{"formula": "niobium monophosphide", "sg": "I41md", "case": "freestanding 0.67-nm-thick (100)-oriented thin film, slab of 4 atomic layers, ordered O adlayer (2.6 atoms/nm²) on the top surface, 300 K, transport along [001]", "xc": "PBEsol on rescaled r2SCAN geometries", "remark": "not checked against measurements; functionals differ widely on its moments", "ballistic electrical conductance per unit width with a rigid -0.2 eV shift of the Fermi level [G₀/nm]": 1.13, "ballistic electrical conductance per unit width with a rigid -0.1 eV shift of the Fermi level [G₀/nm]": 1.63, "ballistic electrical conductance per unit width with a rigid +0.1 eV shift of the Fermi level [G₀/nm]": 2.02, "ballistic electrical conductance per unit width with a rigid +0.2 eV shift of the Fermi level [G₀/nm]": 1.59}
{"formula": "tantalum monocarbide", "sg": "Fm-3m", "case": "freestanding 1.79-nm-thick (100)-oriented thin film, 8-layer slab at 300 K, current in the [011] direction", "xc": "PBEsol + non-self-consistent spin-orbit coupling on rescaled r2SCAN geometries", "remark": "not checked against measurements", "ballistic electrical conductance per unit width with a rigid -0.2 eV shift of the Fermi level [G₀/nm]": 21.1, "ballistic electrical conductance per unit width with a rigid -0.1 eV shift of the Fermi level [G₀/nm]": 21.9, "ballistic electrical conductance per unit width with a rigid +0.1 eV shift of the Fermi level [G₀/nm]": 24.0, "ballistic electrical conductance per unit width with a rigid +0.2 eV shift of the Fermi level [G₀/nm]": 25.2}
{"formula": "tantalum mononitride", "sg": "Fm-3m", "case": "freestanding 1.32-nm-thick (100)-oriented thin film, 6-layer slab at 300 K, current in the [001] direction", "xc": "PBEsol on rescaled r2SCAN geometries", "remark": "not checked against measurements", "ballistic electrical conductance per unit width with a rigid -0.2 eV shift of the Fermi level [G₀/nm]": 18.0, "ballistic electrical conductance per unit width with a rigid -0.1 eV shift of the Fermi level [G₀/nm]": 17.0, "ballistic electrical conductance per unit width with a rigid +0.1 eV shift of the Fermi level [G₀/nm]": 16.9, "ballistic electrical conductance per unit width with a rigid +0.2 eV shift of the Fermi level [G₀/nm]": 16.8}
{"formula": "TiN", "sg": "Fm-3m", "case": "free-standing 5.08 nm thick (100) film, 24 atomic layers, 300 K, current along [011]", "xc": "r2SCAN", "remark": "not checked against measurements", "ballistic electrical conductance per unit width with a rigid -0.2 eV shift of the Fermi level [G₀/nm]": 73.5, "ballistic electrical conductance per unit width with a rigid -0.1 eV shift of the Fermi level [G₀/nm]": 76.9, "ballistic electrical conductance per unit width with a rigid +0.1 eV shift of the Fermi level [G₀/nm]": 81.9, "ballistic electrical conductance per unit width with a rigid +0.2 eV shift of the Fermi level [G₀/nm]": 85.2}
{"formula": "Al3Hf", "sg": "I4/mmm", "case": "free-standing 0.94 nm thick (112) film, D022 structure, 4 atomic layers, 300 K, current along [1-10]", "xc": "r2SCAN", "remark": "not checked against measurements", "ballistic electrical conductance per unit width with a rigid -0.2 eV shift of the Fermi level [G₀/nm]": 4.64, "ballistic electrical conductance per unit width with a rigid -0.1 eV shift of the Fermi level [G₀/nm]": 4.91, "ballistic electrical conductance per unit width with a rigid +0.1 eV shift of the Fermi level [G₀/nm]": 4.46, "ballistic electrical conductance per unit width with a rigid +0.2 eV shift of the Fermi level [G₀/nm]": 4.44}
{"formula": "Al3Sc", "sg": "Pm-3m", "case": "free-standing 3.07 nm thick (111) film, 13 atomic layers, with 3.5 O atoms/nm² adsorbed in an ordered layer on the top face, 300 K, current along [10-1]", "xc": "r2SCAN", "remark": "not checked against measurements", "ballistic-limit G/W [G₀/nm]": 14.4, "ballistic electrical conductance divided by cross-section area [×10¹⁵ S/m²]": 0.363, "bulk-normalized ballistic conductance per area": 0.635, "conductivity relative to bulk at the same constant relaxation time": 0.423, "ballistic conductance ratio G/G_clean (same crystallographic direction)": 0.963}
{"formula": "cobalt metal", "sg": "Fm-3m", "case": "freestanding 1.1-nm-thick (110)-oriented thin film, 9-layer slab at 300 K, current in the [1-10] direction", "xc": "RPBE on rescaled PBEsol geometries", "remark": "not checked against measurements; a lower magnetic state may have been missed", "ballistic-limit G/W [G₀/nm]": 19.2, "ballistic electrical conductance divided by cross-section area [×10¹⁵ S/m²]": 1.32, "bulk-normalized ballistic conductance per area": 0.827, "conductivity relative to bulk at the same constant relaxation time": 0.838, "relative contribution of the majority spin channel to the total ballistic conductance [%]": 42}
{"formula": "zirconium trialuminide", "sg": "I4/mmm", "case": "freestanding 1.22-nm-thick (101)-oriented thin film, D0₂₃, 25 atomic layers, symmetric Al termination, cleaved 0.49 Å above the next Al plane, 300 K, transport along [1-1-1]", "xc": "r2SCAN", "remark": "not checked against measurements", "ballistic-limit G/W [G₀/nm]": 4.19, "ballistic electrical conductance divided by cross-section area [×10¹⁵ S/m²]": 0.267, "bulk-normalized ballistic conductance per area": 0.852, "conductivity relative to bulk at the same constant relaxation time": 0.329}
{"formula": "Al3Ti", "sg": "I4/mmm", "case": "free-standing 2.28 nm thick (112) film, D022 structure, 10 atomic layers, 300 K, current along [11-1]", "xc": "PBEsol on rescaled r2SCAN geometries", "remark": "not checked against measurements; functionals differ widely on its moments", "ballistic-limit G/W [G₀/nm]": 10.7, "ballistic electrical conductance divided by cross-section area [×10¹⁵ S/m²]": 0.363, "bulk-normalized ballistic conductance per area": 0.705, "conductivity relative to bulk at the same constant relaxation time": 0.430}
{"formula": "tungsten monocarbide", "sg": "P-6m2", "case": "freestanding 0.71-nm-thick (0001)-oriented thin film, 5-atomic-layer slab, W termination on both surfaces, ordered N overlayer adsorbed on the upper one at a coverage of 6.8 atoms/nm², 300 K, current ∥ [1-100]", "xc": "RPBE on rescaled r2SCAN geometries", "remark": "not checked against measurements", "ballistic electrical conductance per unit width with a rigid -0.2 eV shift of the Fermi level [G₀/nm]": 6.46, "ballistic electrical conductance per unit width with a rigid -0.1 eV shift of the Fermi level [G₀/nm]": 6.68, "ballistic electrical conductance per unit width with a rigid +0.1 eV shift of the Fermi level [G₀/nm]": 5.10, "ballistic electrical conductance per unit width with a rigid +0.2 eV shift of the Fermi level [G₀/nm]": 3.78}
{"formula": "copper dialuminide", "sg": "I4/mcm", "case": "freestanding 3.11-nm-thick (110)-oriented thin film, 29 atomic planes, both surfaces truncated at the Al plane 1.35 Å above the next Al plane, ordered array of 4.9 O adatoms per nm² on the upper surface, current in the [1-1-1] direction at 300 K", "xc": "RPBE on rescaled r2SCAN geometries", "remark": "not checked against measurements", "ballistic-limit G/W [G₀/nm]": 26.1, "ballistic electrical conductance divided by cross-section area [×10¹⁵ S/m²]": 0.637, "bulk-normalized ballistic conductance per area": 0.656, "conductivity relative to bulk at the same constant relaxation time": 0.469, "ballistic conductance ratio G/G_clean (same crystallographic direction)": 0.795}
{"formula": "nickel", "sg": "Fm-3m", "case": "freestanding 1.21-nm-thick (100)-oriented thin film, 7-layer slab at 300 K, current in the [011] direction", "xc": "RPBE on rescaled PBEsol geometries", "remark": "not checked against measurements", "ballistic electrical conductance per unit width with a rigid -0.2 eV shift of the Fermi level [G₀/nm]": 23.7, "ballistic electrical conductance per unit width with a rigid -0.1 eV shift of the Fermi level [G₀/nm]": 24.8, "ballistic electrical conductance per unit width with a rigid +0.1 eV shift of the Fermi level [G₀/nm]": 23.7, "ballistic electrical conductance per unit width with a rigid +0.2 eV shift of the Fermi level [G₀/nm]": 21.4}
{"formula": "titanium monoaluminide", "sg": "P4/mmm", "case": "freestanding 1.83-nm-thick (110)-oriented thin film, 13-layer film with Al termination top and bottom, indexed on the four-atom cell, 300 K, I ∥ [1-10]", "xc": "PBEsol on rescaled r2SCAN geometries", "remark": "not checked against measurements; functionals differ widely on its moments", "ballistic electrical conductance per unit width with a rigid -0.2 eV shift of the Fermi level [G₀/nm]": 17.6, "ballistic electrical conductance per unit width with a rigid -0.1 eV shift of the Fermi level [G₀/nm]": 17.1, "ballistic electrical conductance per unit width with a rigid +0.1 eV shift of the Fermi level [G₀/nm]": 16.8, "ballistic electrical conductance per unit width with a rigid +0.2 eV shift of the Fermi level [G₀/nm]": 17.6}
{"formula": "Al3Cu2", "sg": "P-3m1", "case": "freestanding 0.82-nm-thick (11-20)-oriented thin film, 4-layer slab at 300 K, current in the [0001] direction", "xc": "r2SCAN", "remark": "not checked against measurements", "ballistic-limit G/W [G₀/nm]": 5.17, "ballistic electrical conductance divided by cross-section area [×10¹⁵ S/m²]": 0.489, "bulk-normalized ballistic conductance per area": 0.920, "conductivity relative to bulk at the same constant relaxation time": 0.767}
{"formula": "triniobium aluminide", "sg": "Pm-3n", "case": "freestanding 0.46-nm-thick (100)-oriented thin film, 3-atomic-layer film at 300 K, mixed Al–Nb termination at each surface, current flow along the less conducting <100> direction in the film plane", "xc": "RPBE on rescaled r2SCAN geometries", "remark": "not checked against measurements; functionals differ widely on its moments", "ballistic-limit G/W [G₀/nm]": 4.29, "ballistic electrical conductance divided by cross-section area [×10¹⁵ S/m²]": 0.724, "bulk-normalized ballistic conductance per area": 0.754, "conductivity relative to bulk at the same constant relaxation time": 0.941, "relative contribution of the majority spin channel to the total ballistic conductance [%]": 60}
{"formula": "ditantalum silicide", "sg": "I4/mcm", "case": "freestanding 1.6-nm-thick (110)-oriented thin film, 15 atomic planes, Ta termination top and bottom, bulk-truncated d12(Ta–Si) = 0.75 Å, 300 K, I ∥ [001]", "xc": "PBEsol on rescaled r2SCAN geometries", "remark": "not checked against measurements", "ballistic-limit G/W [G₀/nm]": 13.0, "ballistic electrical conductance divided by cross-section area [×10¹⁵ S/m²]": 0.633, "bulk-normalized ballistic conductance per area": 1.26, "conductivity relative to bulk at the same constant relaxation time": 1.08}
{"formula": "zirconium mononitride", "sg": "Fm-3m", "case": "freestanding 3.04-nm-thick (111)-oriented thin film, 23 atomic planes, both outermost planes Zr, [1-21] transport at 300 K", "xc": "r2SCAN", "remark": "not checked against measurements; magnetic here, unlike the bulk, perhaps spuriously; functionals differ widely on its moments", "ballistic electrical conductance per unit width with a rigid -0.2 eV shift of the Fermi level [G₀/nm]": 20.0, "ballistic electrical conductance per unit width with a rigid -0.1 eV shift of the Fermi level [G₀/nm]": 21.9, "ballistic electrical conductance per unit width with a rigid +0.1 eV shift of the Fermi level [G₀/nm]": 24.0, "ballistic electrical conductance per unit width with a rigid +0.2 eV shift of the Fermi level [G₀/nm]": 25.7}
{"formula": "gold", "sg": "Fm-3m", "case": "freestanding 1.19-nm-thick (111)-oriented thin film, slab of 5 atomic layers, ordered Cl adlayer (6.8 atoms/nm²) on the top surface, 300 K, transport along [10-1]", "xc": "PBEsol on rescaled r2SCAN geometries", "remark": "not checked against measurements; the adsorbed atoms are so close that they probably repel and overlap", "ballistic electrical conductance per unit width with a rigid -0.2 eV shift of the Fermi level [G₀/nm]": 10.1, "ballistic electrical conductance per unit width with a rigid -0.1 eV shift of the Fermi level [G₀/nm]": 10.5, "ballistic electrical conductance per unit width with a rigid +0.1 eV shift of the Fermi level [G₀/nm]": 10.2, "ballistic electrical conductance per unit width with a rigid +0.2 eV shift of the Fermi level [G₀/nm]": 9.96}
{"formula": "Mo3Si", "sg": "Pm-3n", "case": "free-standing 1.12 nm thick (110) film, 13 atomic layers, both faces Si-terminated, 300 K, current along [001]", "xc": "PBEsol on rescaled r2SCAN geometries", "remark": "not checked against measurements", "ballistic-limit G/W [G₀/nm]": 8.21, "ballistic electrical conductance divided by cross-section area [×10¹⁵ S/m²]": 0.569, "bulk-normalized ballistic conductance per area": 0.702, "conductivity relative to bulk at the same constant relaxation time": 0.468}
{"formula": "vanadium disilicide", "sg": "P6222", "case": "freestanding 1.9-nm-thick (0001)-oriented thin film, 9-layer slab at 300 K, current in the [11-20] direction", "xc": "r2SCAN", "remark": "not checked against measurements; magnetic here, unlike the bulk, perhaps spuriously", "ballistic-limit G/W [G₀/nm]": 6.48, "ballistic electrical conductance divided by cross-section area [×10¹⁵ S/m²]": 0.265, "bulk-normalized ballistic conductance per area": 0.649, "conductivity relative to bulk at the same constant relaxation time": 0.721, "relative contribution of the majority spin channel to the total ballistic conductance [%]": 45}
{"formula": "osmium", "sg": "P63/mmc", "case": "freestanding 0.65-nm-thick (0001)-oriented thin film, slab of 3 atomic layers, ordered H adlayer (7.7 atoms/nm²) on the top surface, 300 K, transport along [11-20]", "xc": "r2SCAN", "remark": "not checked against measurements", "ballistic-limit G/W [G₀/nm]": 10.1, "ballistic electrical conductance divided by cross-section area [×10¹⁵ S/m²]": 1.21, "bulk-normalized ballistic conductance per area": 1.03, "conductivity relative to bulk at the same constant relaxation time": 0.763, "ballistic conductance ratio G/G_clean (same crystallographic direction)": 0.818}
{"formula": "molybdenum monophosphide", "sg": "P-6m2", "case": "freestanding 3.02-nm-thick (0001)-oriented thin film, 19-atomic-layer slab, Mo termination on both surfaces, ordered O overlayer adsorbed on the upper one at a coverage of 5.5 atoms/nm², 300 K, current ∥ [11-20]", "xc": "r2SCAN", "remark": "not checked against measurements", "ballistic electrical conductance per unit width with a rigid -0.2 eV shift of the Fermi level [G₀/nm]": 19.6, "ballistic electrical conductance per unit width with a rigid -0.1 eV shift of the Fermi level [G₀/nm]": 21.2, "ballistic electrical conductance per unit width with a rigid +0.1 eV shift of the Fermi level [G₀/nm]": 19.8, "ballistic electrical conductance per unit width with a rigid +0.2 eV shift of the Fermi level [G₀/nm]": 19.3}
{"formula": "Ta2N", "sg": "P-3m1", "case": "free-standing 1.78 nm thick (10-10) film, 20 atomic layers, both faces Ta-terminated and cut 0.89 Å above the next Ta layer, 300 K, current along [1-210]", "xc": "PBEsol + non-self-consistent spin-orbit coupling on rescaled r2SCAN geometries", "remark": "not checked against measurements; functionals differ widely on its moments", "ballistic electrical conductance per unit width with a rigid -0.2 eV shift of the Fermi level [G₀/nm]": 11.6, "ballistic electrical conductance per unit width with a rigid -0.1 eV shift of the Fermi level [G₀/nm]": 11.3, "ballistic electrical conductance per unit width with a rigid +0.1 eV shift of the Fermi level [G₀/nm]": 12.2, "ballistic electrical conductance per unit width with a rigid +0.2 eV shift of the Fermi level [G₀/nm]": 13.0}
{"formula": "tantalum monophosphide", "sg": "I41md", "case": "freestanding 0.57-nm-thick (001)-oriented thin film, 4-atomic-layer asymmetric slab, ordered N adsorption on the Ta-terminated top side at 9 × 10¹⁴ atoms/cm², 300 K, conduction along the low-conductance in-plane <100> axis", "xc": "PBEsol + non-self-consistent spin-orbit coupling on rescaled r2SCAN geometries", "remark": "not checked against measurements", "ballistic electrical conductance per unit width with a rigid -0.2 eV shift of the Fermi level [G₀/nm]": 4.71, "ballistic electrical conductance per unit width with a rigid -0.1 eV shift of the Fermi level [G₀/nm]": 5.74, "ballistic electrical conductance per unit width with a rigid +0.1 eV shift of the Fermi level [G₀/nm]": 4.26, "ballistic electrical conductance per unit width with a rigid +0.2 eV shift of the Fermi level [G₀/nm]": 3.56}
{"formula": "TiSi2", "sg": "Cmcm", "case": "free-standing 0.71 nm thick (001) film, 4 atomic layers, 300 K, current along [100]", "xc": "RPBE on rescaled r2SCAN geometries", "remark": "not checked against measurements", "ballistic-limit G/W [G₀/nm]": 4.64, "ballistic electrical conductance divided by cross-section area [×10¹⁵ S/m²]": 0.499, "bulk-normalized ballistic conductance per area": 1.40, "conductivity relative to bulk at the same constant relaxation time": 1.17}
{"formula": "wolfram", "sg": "Im-3m", "case": "freestanding 0.46-nm-thick (111)-oriented thin film, 5-layer slab at 300 K, current in the [10-1] direction", "xc": "PBEsol on rescaled r2SCAN geometries", "remark": "not checked against measurements; very sensitive to the Fermi level", "ballistic electrical conductance per unit width with a rigid +0.1 eV shift of the Fermi level [G₀/nm]": 1.58}
{"formula": "zirconium disilicide", "sg": "Cmcm", "case": "freestanding 0.73-nm-thick (001)-oriented thin film, 4-layer slab at 300 K, current in the [1-10] direction", "xc": "PBEsol on rescaled r2SCAN geometries", "remark": "not checked against measurements", "ballistic-limit G/W [G₀/nm]": 4.53, "ballistic electrical conductance divided by cross-section area [×10¹⁵ S/m²]": 0.482, "bulk-normalized ballistic conductance per area": 2.00, "conductivity relative to bulk at the same constant relaxation time": 2.30}
{"formula": "copper", "sg": "Fm-3m", "case": "freestanding 1.07-nm-thick (100)-oriented thin film, slab of 6 atomic layers, ordered Cl adlayer (7.8 atoms/nm²) on the top surface, 300 K, transport along [001]", "xc": "r2SCAN", "remark": "not checked against measurements", "ballistic electrical conductance per unit width with a rigid -0.2 eV shift of the Fermi level [G₀/nm]": 10.6, "ballistic electrical conductance per unit width with a rigid -0.1 eV shift of the Fermi level [G₀/nm]": 9.57, "ballistic electrical conductance per unit width with a rigid +0.1 eV shift of the Fermi level [G₀/nm]": 9.85, "ballistic electrical conductance per unit width with a rigid +0.2 eV shift of the Fermi level [G₀/nm]": 11.8}
{"formula": "metallic rhodium", "sg": "Fm-3m", "case": "freestanding 3.08-nm-thick (111)-oriented thin film, slab of 14 atomic layers, ordered H adlayer (8 atoms/nm²) on the top surface, 300 K, transport along [1-21]", "xc": "PBEsol on rescaled r2SCAN geometries", "remark": "not checked against measurements; functionals differ widely on its moments", "ballistic-limit G/W [G₀/nm]": 68.5, "ballistic electrical conductance divided by cross-section area [×10¹⁵ S/m²]": 1.74, "bulk-normalized ballistic conductance per area": 0.748, "conductivity relative to bulk at the same constant relaxation time": 0.581, "ballistic conductance ratio G/G_clean (same crystallographic direction)": 0.956}
{"formula": "elemental silver", "sg": "Fm-3m", "case": "freestanding 1.19-nm-thick (111)-oriented thin film, slab of 5 atomic layers, ordered F adlayer (6.9 atoms/nm²) on the top surface, 300 K, transport along [1-21]", "xc": "RPBE on rescaled r2SCAN geometries", "remark": "not checked against measurements", "ballistic-limit G/W [G₀/nm]": 10.9, "ballistic electrical conductance divided by cross-section area [×10¹⁵ S/m²]": 0.693, "bulk-normalized ballistic conductance per area": 0.836, "conductivity relative to bulk at the same constant relaxation time": 0.702, "ballistic conductance ratio G/G_clean (same crystallographic direction)": 0.820}
{"formula": "platinum monosilicide", "sg": "Pnma", "case": "freestanding 1.79-nm-thick (001)-oriented thin film, 24 atomic planes, Si termination top and bottom, bulk-truncated d12(Si–Pt) = 0.66 Å, 300 K, I ∥ [010]", "xc": "RPBE on rescaled r2SCAN geometries", "remark": "not checked against measurements", "ballistic-limit G/W [G₀/nm]": 10.1, "ballistic electrical conductance divided by cross-section area [×10¹⁵ S/m²]": 0.435, "bulk-normalized ballistic conductance per area": 1.02, "conductivity relative to bulk at the same constant relaxation time": 0.906}
{"formula": "ScAl", "sg": "Pm-3m", "case": "free-standing 0.51 nm thick (100) film, 3 atomic layers, both faces Al-terminated, 300 K, current along [011]", "xc": "r2SCAN", "remark": "not checked against measurements; another spin state competes", "ballistic electrical conductance per unit width with a rigid -0.2 eV shift of the Fermi level [G₀/nm]": 6.47, "ballistic electrical conductance per unit width with a rigid -0.1 eV shift of the Fermi level [G₀/nm]": 5.86, "ballistic electrical conductance per unit width with a rigid +0.1 eV shift of the Fermi level [G₀/nm]": 4.39, "ballistic electrical conductance per unit width with a rigid +0.2 eV shift of the Fermi level [G₀/nm]": 3.76}